Computed values

[DFT-r2SCAN] cubic NaYRuH₆ (F4̄3m), biaxial ε_∥ = -0.8%, (111) plane: ΔE vs. the undeformed cell = 0.577 meV/atom, mean in-plane stress σ_∥ (positive = tensile) = -1.236 GPa
[DFT-PBEsol] cubic Mg₃SnO (Pm3̄m), using the Mg₃GeO cell parameters: calculated electronic band gap = 0.0 eV
[DFT-r2SCAN] antifluorite Mg₂C, (001) plane strained biaxially by +3%, remaining dimensions unchanged: ΔE vs. the undeformed cell = 20.78 meV/atom, mean in-plane stress σ_∥ (positive = tensile) = 7.843 GPa
[DFT-PBEsol] hexagonal Ti₄AuSnC₂ (P6̄m2), using the V₄AuSnC₂ cell parameters: N(E) within ~0.2 eV of E_F = 0.589 states/eV per atom
[DFT-HSE06] rhombohedral Mg₄N₂BrI (R3̄m): calculated minimum direct band gap = 1.334 eV, harmonic average of the effective mass of holes over crystal directions = 0.354 m_e
[DFT-PBEsol] tetragonal Mg₂SSe (P4̄m2): average volume per atom = 24 Å³ per atom
[AM05] cubic Hf₄PdPt₃Ge₄ (P4̄3m): average volume per atom = 19 Å³ per atom
[DFT-HSE06] orthorhombic YNaSSe (Cmm2), using the YAgSSe cell parameters: average nearest-neighbor distance ⟨d_NN⟩ = 2.658 Å, mean bond length between the Na site and its 4 nearest neighbours = 2.702 Å